Computed values

Sr2NiZn6Ga in R-3m | DFT-r2SCAN | σ<sub>abs</sub>/V for a small spherical nanoparticle in water at λ = 400–700 nm: 17 μm²/μm³ | σ<sub>abs</sub>/V for a small spherical nanoparticle in water at λ = 700–1350 nm: 5.0 μm²/μm³